HfO2 (space group Pca21, #29), Ti_Hf–F_O pair, charge -1, spin 1, on the O site with 3 Hf at a mean 2.10 Å, about C1 symmetry, nucleus: O with 3 Hf at 2.10 to 2.16 Å and 1 Ti at 2.19 Å, 2.19 Å from the atom with the most spin | PBEsol on HSE06 geometries (remark: the electron may be partly the host's own) | ¹⁷O isotropic hyperfine coupling constant: 1.74 MHz | anisotropic ¹⁷O hyperfine coupling constant b (A∥ = a + 2b): -1.38 MHz | site spin magnetisation (Voronoi-cell integration): 0.043 electrons
alpha-Al2O3 (space group R-3c, #167), H_i–Hf_Al pair, charge -1, spin 1/2, about C1 symmetry, nucleus: O with 3 Al at 1.81 to 1.91 Å and 1 Hf at 2.09 Å, 2.09 Å from the atom with the most spin | PBEsol on HSE06 geometries | ¹⁷O isotropic hyperfine coupling constant: -2.63 MHz | anisotropic ¹⁷O hyperfine coupling constant b (A∥ = a + 2b): -4.47 MHz | site spin magnetisation (Voronoi-cell integration): 0.053 electrons
monoclinic ZrO2 (space group P21/c), C on O's site next to Ti on Zr's site, charge +1, spin 1/2, on the O site with 3 Zr at a mean 2.09 Å, about C1 symmetry, nucleus: O with 2 Zr at 2.01 to 2.03 Å and 1 Ti at 2.28 Å, 2.61 Å from the atom with the most spin | r²SCAN on HSE06 geometries (remark: this charge is never the stable one; in a test radical the isotropic part was over 25% off the all-electron value) | ¹⁷O isotropic hyperfine coupling constant: -12.7 MHz | anisotropic ¹⁷O hyperfine coupling constant b (A∥ = a + 2b): -5.12 MHz
HfZrO4 (space group Pc), Y on Zr's site, polar orthorhombic phase, Hf and Zr in alternate (001) planes, charge +1, spin 1, about C1 symmetry, nucleus: O with 2 Hf at 2.08 to 2.13 Å, 1 Zr at 2.20 Å and 1 Y at 3.04 Å, 4.61 Å from the atom with the most spin | r²SCAN on HSE06 geometries (remark: a lower, rearranged state exists; in a test radical the isotropic part was over 25% off the all-electron value) | ¹⁷O isotropic hyperfine coupling constant: -5.52 MHz | anisotropic ¹⁷O hyperfine coupling constant b (A∥ = a + 2b): -5.36 MHz